First-principles data

crystal; system; functional; remark; zinc-67 quadrupolar coupling C_Q [MHz]
amorphous InZnO_x (In/Zn = 1/1); "Zn atom (bonded to 4 O; to 5 O without the defect; 2.53 Å from the defect) at an O vacancy (charge +2; the missing O was bonded to 3 In and 2 Zn; nearest metals In at 2.0 Å, In at 2.4 Å, Zn at 2.5 Å, Zn at 2.7 Å and In at 2.7 Å)"; HSE06 on r²SCAN geometries; "such values missed their lab check; a learned potential made the glass"; 12.1
amorphous InGaZnO4 (cooled at 270 K/ps); "Zn atom (bonded to 4 O; to 5 O without the defect; 3.71 Å from the defect) at an O vacancy (charge 0; the missing O was bonded to 1 In, 1 Ga and 1 Zn; nearest metals Zn at 1.3 Å, Ga at 2.0 Å, In at 2.4 Å, Ga at 3.2 Å and Ga at 3.5 Å)"; LAK on r²SCAN geometries; "such values missed their lab check; a learned potential made the glass"; -19.3